First-principles data

When an In atom (bonded to 5 O; 2.80 Å from the defect) at interstitial H (charge -1; as H on metal; nearest metals In at 1.8 Å, In at 2.8 Å, Zn at 3.1 Å, Ga at 3.1 Å and Zn at 3.3 Å) in amorphous InGaZnO4 (cooled at 270 K/ps) is calculated with LAK on r²SCAN geometries (remark: such values missed their lab check, which had only other elements; a learned potential made the glass; usually not the lowest form at this charge), the QCC C_Q for In-115 is -311 MHz.